Simulation summary

* C13H9ClFNO (Cc): r2SCAN+rVV10 volume 10.5 Å³ per atom